HfO2-Ta2O5 glass (molar ratio 81.7:18.3) by r²SCAN+rVV10 (remark: a learned potential made the glass) -> density 9.126 g/cm³, Young's modulus 140 GPa, mean coordination of the cations 6.39, mean bond length 2.073 Å, formation energy -3.50 eV/atom